We ran DFT-LDA on Si2GeN4(010) surface [P2_1/m] (7.4 Å slab) and found that its electron affinity χ is 5.05 eV.

We ran PW91 on cubic BN(110) surface (7.7 Å slab) and found that its electron affinity χ is 4.16 eV. Measurements on BN (cubic, F-43m) find an electron affinity of -0.3 eV.

When the (10-11) surface of α-Ga2O3 [R-3c] (8.3 Å film) is calculated with HSE06@PBE, the electron affinity χ is 5.07 eV. Measurements on Ga2O3 (C2/m) find an electron affinity of 4 eV.

When the (11-20) surface of Sr2H3I [P-3m1] (4.2 Å film) is calculated with r2SCAN meta-GGA, the electron affinity χ is 1.24 eV.

When hexagonal ZnS(10-10) surface (9.8 Å slab) is calculated with PBE0@PBE, the electron affinity χ is 2.91 eV. Experimentally, ZnS (phase not stated) has an electron affinity of 3.82 eV (300 K).

When a two-dimensional (2D) nanosheet of Mo2TeS3 [Cm] (1 layer thick) is calculated with PBE+D3(BJ) (remark: doubtful), the electron affinity χ is 3.54 eV.

We ran DFT (PBE) on a two-dimensional (2D) nanosheet of SnPtS4 [P2/m] (2-layer stack) and found that its electron affinity χ is 4.88 eV.

We ran DFT (PBE) on orthorhombic KO4Cl(001) surface (3.6 Å slab) and found that its electron affinity χ is 1.14 eV.

When antifluorite Li2S(111) surface [Fm-3m] (9.9 Å slab) is calculated with DFT (PBEsol), the electron affinity χ is 1.13 eV.

When a sheet of BiSbSeTe2 [C2/m] (2 layers) is calculated with DFT-LDA, the electron affinity χ is 4.54 eV.

When a film with its surfaces parallel to the (001) planes of SrS (thickness ≈ 9 Å, Ba substituted for the outermost Sr) is calculated with DFT-LDA, the electron affinity χ is 2.04 eV.

When a (0001) film of Rh2S3 (about 8 Å thick, with In for the outermost Rh) is calculated with WC, the electron affinity χ is 4.37 eV.

When SnSiO4(100) surface [P-42_1m] (11.3 Å slab) is calculated with r2SCAN meta-GGA, the electron affinity χ is 4.94 eV.

When GaN(11-20) surface [R-3m] (6.3 Å slab) is calculated with DFT (PBEsol), the electron affinity χ is 3.69 eV. Experimentally, GaN (wurtzite, P63mc) has an electron affinity of 4.2 eV.

We ran RPBE+U on TiO2(010) surface [Pnma] (5.5 Å slab) and found that its electron affinity χ is 3.55 eV. Experimentally, TiO2 (rutile, P42/mnm) has an electron affinity of 3.9 eV (approximate).

When Ga3Al2P4As(11-20) surface [R3m] (7.9 Å slab) is calculated with r2SCAN+D3(BJ)-ATM, the electron affinity χ is 4.14 eV.

When a two-dimensional (2D) nanosheet of InSb3SeTe5 [Pm] (1 layer thick) is calculated with optB88-vdW (remark: doubtful), the electron affinity χ is 4.87 eV.

When InGa2Al2Sb5(11-20) surface [R3m] (4.4 Å slab) is calculated with DFT (PBEsol), the electron affinity χ is 3.81 eV.

When a film with its surfaces parallel to the (110) planes of NaCl (~8 Å thick) is calculated with LAK, the electron affinity χ is 1.72 eV.

We ran DFT (PBEsol) on a sheet of GeSi3H (with F for the outermost H) and found that its electron affinity χ is 6.44 eV.

When the (10-10) surface of MgZnO2 [R-3m] (5.2 Å film) is calculated with HSE06@PBE, the electron affinity χ is 3.13 eV.

When 4H-SiC(10-10) surface (H-passivated thin film, t = 5.3 Å) is calculated with DFT (PBEsol), the electron affinity χ is 2.05 eV.

When a sheet of ZrS2 is calculated with DFT (PBEsol), the electron affinity χ is 5.34 eV.

When a two-dimensional (2D) nanosheet of SnGeSe4 is calculated with DFT (PBE), the electron affinity χ is 5.44 eV.

When the (11-20) surface of GaAlN2 [R3m] (7.8 Å film) is calculated with HSEsol, the electron affinity χ is 3.29 eV.

We ran DFT-LDA on a two-dimensional (2D) nanosheet of Bi2Te3 [R-3m] (1 layer thick) and found that its electron affinity χ is 4.56 eV. When Bi2Te3 (R-3m) is measured, the electron affinity is 5.2 eV.

We ran HSE06 hybrid DFT on a sheet of SnPt2S2Te3Se (remark: doubtful) and found that its electron affinity χ is 4.03 eV.

We ran optB88-vdW on the (110) surface of half-Heusler TiPtGe [F-43m] (10.5 Å film) and found that its electron affinity χ is 4.44 eV.

We ran DFT (PBEsol) on a sheet of SnSSe and found that its electron affinity χ is 5.42 eV.

When Na3Cl2Br(11-20) surface [P-6m2] (4.0 Å slab) is calculated with DFT (PBE), the electron affinity χ is 2.19 eV.

We ran LAK on a two-dimensional (2D) nanosheet of Sc2Te3 [R-3m] (1 layer thick) and found that its electron affinity χ is 4.64 eV.

When a sheet of 1T-HfSe2 [P-3m1] (3 layers) is calculated with r2SCAN meta-GGA, the electron affinity χ is 5.07 eV.